Within HSE06, the Bi3 Br2 Na1 O4(110) surface (Amm2) (slab thickness = 3.9 Å) is found to have a calculated smallest direct gap of 3.741 eV.

A neutral vacant Se site (site 7 of 8) in Pt1 S2 Se8 Sn4 (P3m1) (45 atoms per supercell) was studied in rVV10 (remark: doubtful), where its net spin moment of the cell equals 0.306 μB and its largest spin moment on one atom equals 0.034 μB.